Compound & System & Functional & Remark & Energy of the transition state relative to the neutral site alone and NH3 in the gas [eV] \\
\hline
V_O close to the interface in SiO$_2$/Si(001) model 3 & 5.7 Å into the amorphous SiO2 from interface 1, total charge 0, reaction: Si-Si + NH3 → Si-NH2 + H-Si & r²SCAN & one path at one site in one model; an end point may not be fully relaxed; may include a change elsewhere in the stack; more than one step, with one saddle converged; not checked against measurements & 0.73 \\
intact Ga–O bond near the interface of amorphous SiO$_2$ on a β-Ga$_2$O$_3$(-201) substrate & 0.0 Å into the β-Ga2O3 from interface 1, total charge 0, reaction: Ga-O + NH3 → Ga-NH2 + H-O & HSE06 & one path at one site in one model; an end point may not be fully relaxed; more than one step, with one saddle converged; not checked against measurements & 1.13 \\